Calculations on InAl3P3Sb (Pm) with MACE-MPA-0+D3(BJ) (machine-learned potential) yield a volume of 23 Å³ per atom.

With r2SCAN+SOC, we obtain for Au_Pt in orthorhombic Hf5Co2Pt (Fmmm) (1 in 4) (remark: doubtful: it includes the strain energy of another functional's geometry) a substitution energy of 1.3 eV.

With rev-vdW-DF2, we obtain for monoclinic In2Sb4TeSe7 (Pm) a volume of 27 Å³ per atom.

Calculations on Rh_Si in tetragonal Hf2Si (I4/mcm) (1 in 8) with r²SCAN yield a density of states within about 0.4 eV of the Fermi level of 0.608 states/eV per atom.

With HSE06, we obtain for Bi substituting for As (site 4 of 4) in Zr7As4 (P-1) (1 in 16) a substitution energy of 2.3 eV.

With TPSSh, we obtain for Sb4SiSe2S6 (R3m) a computed band gap of 1.4 eV.

With PBEsol, we obtain for Ge_Si (next to 1 Mo, 5 Si and 4 W) in orthorhombic HfW2MoSi8 (Fmmm) (1 in 16) a substitution energy of 0.6 eV.

With r2SCAN+SOC, we obtain for the (010) surface of NaAuSe2 (P21/c) (12.5 Å film) (remark: doubtful: it includes the strain energy of another functional's geometry) a surface energy of 0.7 J/m².